Calculated properties

Calculations on Y on Hf's site next to Zr on Hf's site in monoclinic HfO2 in P21/c (charge 0, spin 1/2, about C1 symmetry, nucleus: Y with 7 O at 2.16 to 2.37 Å, part of the defect, 2.37 Å from the atom with the most spin) with PBEsol on HSE06 geometries (remark: the isotropic part lacks core polarization) yield a ⁸⁹Y Fermi contact coupling a_iso of 2.25 MHz and a ⁸⁹Y dipolar hyperfine coupling constant T (A∥ = A_iso + 2T) of -0.03 MHz.

With r2SCAN on HSE06 geometries, we obtain for an yttrium-for-zirconium substitution adjacent to a carbon-for-oxygen substitution in baddeleyite (ZrO2) (charge 0, spin 1/2, on the O site with 3 Zr at a mean 2.09 Å, about C1 symmetry, nucleus: Y with 6 O at 2.17 to 2.36 Å and 1 C at 2.87 Å, part of the defect, 2.87 Å from the atom with the most spin) (remark: the isotropic part lacks core polarization) a ⁸⁹Y Fermi contact coupling a_iso of 2.47 MHz and a ⁸⁹Y dipolar hyperfine coupling constant T (A∥ = A_iso + 2T) of -0.25 MHz.

With HSE06, we obtain for a chlorine-for-oxygen substitution in cubic Y2O3 in Ia-3 (charge 0, spin 1/2, about C1 symmetry, nucleus: Y with 6 O at 2.24 to 2.38 Å, 3.65 Å from the atom with the most spin) (remark: hardly checked against measurements for such a metal; the orbital term is left out, and may be large; the isotropic part lacks core polarization) a ⁸⁹Y Fermi contact coupling a_iso of -15.8 MHz and a ⁸⁹Y dipolar hyperfine coupling constant T (A∥ = A_iso + 2T) of -2.49 MHz.

With HSE06, we obtain for an yttrium-for-zirconium substitution in zircon-type ZrSiO4 (charge 0, spin 1/2, about C1 symmetry, nucleus: Y with 8 O at 2.22 to 2.39 Å, part of the defect, 4.83 Å from the atom with the most spin) (remark: the defect's images may have set the spin's place; the isotropic part lacks core polarization) a ⁸⁹Y Fermi contact coupling a_iso of -1.77 MHz and a ⁸⁹Y dipolar hyperfine coupling constant T (A∥ = A_iso + 2T) of -0.70 MHz.